DFT results

Compound	Symmetry	Method	Remark	ΔEf [eV per atom]
Mg2SnSiN4	P21, No. 4	r2SCAN+D3(BJ)-ATM	doubtful: it includes the strain energy of another functional's geometry	-0.9